Computed values

- baddeleyite-type HfO$_2$, hafnium-site yttrium paired with interstitial hydrogen, charge -1, spin 1/2, about C1 symmetry, nucleus: Hf with 7 O at 2.05 to 2.23 Å, 3.34 Å from the atom with the most spin: PBEsol on HSE06 geometries (remark: this charge is never the stable one) local spin population from Voronoi analysis 0.041 electrons
- 4H-SiC, silicon-site magnesium paired with silicon-site magnesium, 4H polytype, charge +1, spin 5/2, on the hexagonal site of Si and the quasi-cubic site of Si, about Cs symmetry, nucleus: C with 3 Si at 1.84 to 1.86 Å and 1 Mg at 2.11 Å, 3.46 Å from the atom with the most spin, mean of 2 alike: r²SCAN on HSE06 geometries local spin population from Voronoi analysis 0.430 electrons